Simulation summary

formula; space group; case; observed; theory; remark; result
MnAlO3; P-1; -; -; r²SCAN+U; -; formation energy per atom -2.7 eV atom⁻¹
Li2V5O12; P1; -; -; r²SCAN+U; -; average volume per atom 14 Å3/atom
bismuth oxide fluoride (BiOF); P3_121; -; BiOF (P4/nmm): band gap 3.4 eV; GGA-PBE; -; computed electronic band gap 2.1 eV
ordered MnSe0.75S0.25; R3m; -; -; GGA-PBE; -; average volume per atom 24 Å3/atom
SnP2Se2S4; P1; -; -; rev-vdW-DF2; -; formation energy per atom -0.2 eV atom⁻¹
Fe5O6F2; Imm2; -; -; r²SCAN; the magnetic order is undecided; net magnetic moment μ 1.1 μ_B/atom
Zr3Mo2Si3; P6_3/mcm; NSP calculation; -; GGA-PBE; -; "mass density 6.68 g/cm3; cohesion energy 6.33 eV atom⁻¹; electronic DOS g(EF) 0.43 per eV per atom"
ZnBeS2; I-42d; -; -; GGA-PBE; -; "mass density 3.19 g/cm3; energy relative to the most stable decomposition products 82 meV per atom; cohesion energy 3.60 eV atom⁻¹"
garnet-type Ca3Lu2Ge3O12; -; -; -; r²SCANh; -; computed electronic band gap 4.9 eV
ZrTeSe; P3m1; -; -; HSE; -; computed lowest direct bandgap 0.95 eV
EuNi4Cu; P6/mmm; -; -; r²SCAN; -; net magnetic moment μ 0.9 μ_B/atom
Tl3Hg2ScO3; P2_1/m; -; -; r²SCAN+rVV10; -; average volume per atom 20 Å3/atom
K2MnAsF; P4/nmm; -; -; r²SCAN; -; formation energy per atom -1.5 eV atom⁻¹
ditantalum silicide (Ta2Si); I4/mcm; -; -; r²SCAN; -; net magnetic moment μ 0.0 μ_B/atom
Ruddlesden–Popper Ba3Zr2O7; -; -; -; HSE; -; net magnetic moment μ 0.0 μ_B/atom
TaNiAl; Pnma; -; -; r²SCAN; -; formation energy per atom -0.3 eV atom⁻¹